Simulation summary

| crystal | space group | system | functional | remark | electron effective mass [electron masses] |
|---|---|---|---|---|---|
| BaFeCoP2O8 | R3, No. 146 | - | GGA-PBEsol | doubtful | 3.60 |
| Cd2B2SiO7 | P-421m, No. 113 | - | r²SCAN | - | 0.40 |
| AlB4As5 | Imm2, No. 44 | - | r²SCAN | doubtful | 0.31 |
| Mg2TaN3 | C2/c, No. 15 | uniaxial [010] strain of -0.75% | mBEEF | - | 0.64 |